Formula  Space group  Functional  Enthalpy of formation [eV/atom]  experimental value
W3Al  Pm-3n  r2SCAN  -0.08  -
Hf3NiGe3  C2/m  r2SCAN  -0.72  -
Pd1 Se4 Sn1  P2/c, No. 13  HSE06+D3  -0.38  -
Ca1 Hf2 O5  P21/c, No. 14  r2SCAN  -3.65  -
C2 Cd1 N4 Zn1  I212121, No. 24  HSE06  0.01  -
Th3P4-type titanium(IV) nitride  I-43d, No. 220  HSE06  -1.36  -
Be1 P2 Sn1 Te2 Zn2  P-4m2, No. 115  r²SCAN+rVV10  -0.37  -
Sc3Al8Ge  C2/m  r2SCAN  -0.45  -
In2 S5 Te1  Pnma, No. 62  r²SCAN+rVV10  -0.40  -
N3 Y2 Zr2  C2/m, No. 12  r2SCAN  -1.67  -
brucite magnesium hydroxide  -  r²SCAN+rVV10  -1.91  formation enthalpy -924.66 kJ/mol, or -1.9167 eV/atom (brucite, 298.15 K)
Hf6 O20 Si1 Sn3  P2/c, No. 13  HSE06  -2.91  -
GdAuTi2O6  Pmc21  r2SCAN  -2.84  -
Hf1 O3 Rb2  Cmce, No. 64  r²SCAN0  -2.60  -
C1 N1 Re2 W2  P-6m2, No. 187  PBEsol  -0.23  -
Mg19BeSe19S  R3m  r²SCAN+rVV10  -1.43  -
Ca2 La2 Li12 Te3  P4/nmm, No. 129  PBEsol  -0.49  -
Al1 Br3 Cl6 Hg4 Tl2  P1, No. 1  HSEsol  -0.95  -
Bi1 I1 Te4  P3m1, No. 156  r2SCAN  -0.16  -
Cl1 Ga1 Te1  Pbca, No. 61  HSE06+D3  -0.81  -
Nb2 O1 Si3 Zr3  P63/mcm, No. 193  r2SCAN  -1.38  -
tantalum oxyphosphate (TaO(PO4))  Cc, No. 9  r2SCAN  -2.79  -
Al10 Ga3 Hf1 Lu1 Zn1  P4mm, No. 99  PBEsol  -0.21  -
Ni1 O4 Pd1 Zn1  P4122, No. 91  r²SCAN+U  -1.16  -